DFT results

According to harmonic transition-state theory on RPBE//rev-vdW-DF2, the reaction SiClCH3* → SiCH3* + Cl* on Si-terminated TiSi(210) (axes b < c < a) has a log10 of the forward rate coefficient in s⁻¹ at 200 °C of 10.2, a log10 of the forward rate coefficient in s⁻¹ at 300 °C of 10.7, a log10 of the forward rate coefficient in s⁻¹ at 400 °C of 11.0 and a log10 of the reverse reaction rate per site in s⁻¹ at unit coverages and 300 °C of 13.0.
At the harmonic transition-state theory on RPBE//rev-vdW-DF2 level, the dissociation of adsorbed NH3 into adsorbed NH2 and H on Cl-precovered Mo(110) (5.3 Cl atoms per nm²) (1.12 nm² of surface per periodic cell) (remark: the layer rearranges into a higher form than its reference, and a lower one may exist) shows a log10 of the forward rate coefficient in s⁻¹ at 200 °C of 2.7, a log10 of the forward rate coefficient in s⁻¹ at 300 °C of 4.4, a log10 of the forward rate coefficient in s⁻¹ at 400 °C of 5.6 and a log10 of the reverse reaction rate per site in s⁻¹ at unit coverages and 300 °C of 0.5.
At the harmonic transition-state theory on rev-vdW-DF2 level, *CH2NHC → *CHNHC + *H over Ru(10-11) (remark: this method missed its lab check on barriers) shows a log10 of the forward rate coefficient in s⁻¹ at 200 °C of 10.3, a log10 of the forward rate coefficient in s⁻¹ at 300 °C of 10.8, a log10 of the forward rate coefficient in s⁻¹ at 400 °C of 11.2 and a log10 of the reverse reaction rate per site in s⁻¹ at unit coverages and 300 °C of 7.1.
According to harmonic transition-state theory on rev-vdW-DF2, the reaction Ir(Cp)* + O* → Ir* + cyclo[CH(O)CHCHCHCH]* on Ir(111) (remark: this method missed its lab check on barriers; the saddle is only one stage's, and another may be higher; a much lower path may exist; DFT didn't follow the whole path) has a log10 of the site-normalized forward rate constant in s⁻¹ at unit coverages, 200 °C of -14.4, a log10 of the site-normalized forward rate constant in s⁻¹ at unit coverages, 300 °C of -10.0, a log10 of the site-normalized forward rate constant in s⁻¹ at unit coverages, 400 °C of -6.9 and a log10 of the reverse reaction rate per site in s⁻¹ at unit coverages and 300 °C of 0.9.